Al5 Co2 Cu1 Ru2 [P4/mmm, No. 123]
functional: DFT (r2SCAN)
remark: doubtful
density of states within about 0.2 eV of the Fermi level: 0.316 states/eV per atom

RuCo2Ni [P-6m2], (11-20) surface, 3.8 Å film
functional: hybrid DFT (HSE06)
remark: doubtful: the cells may be in different spin or electronic states, so their differences needn't come from the stated change
density of states within about 0.2 eV of the Fermi level: 0.288 states/eV per atom
spin polarisation near the Fermi level: -26.78 %